Within r2SCAN meta-GGA, Pt on the Ir site in tetragonal Cs₃IrO₄ [I4/mmm] (1 in every 4 substituted) (remark: doubtful) is found to have a substitution energy of 1.26 eV. Within HSE06 hybrid DFT, a (010) surface slab of CoNi₃Pt₃ (≈7-Å-thick layer with the outermost Pt substituted by Ru, indices in the ordered crystal's lattice basis) is found to have a calculated band gap of 0.00 eV.